Simulation summary

NH2/H-terminated Si(100)-(2×1) (one of each per dimer, all NH2 on the same side of the dimer row), band of the symmetric N-H stretch of NH2 bonded to Si (3 modes per cell) at the reacting site before the step N-H* + SiMe3(NMe2) → N-SiMe3* + HNMe2, lateral cell size 1.2 nm² by PBEsol (remark: not checked against measurements; rough, from few k-points) -> I_IR per cell (in-plane, x + y) 23 km/mol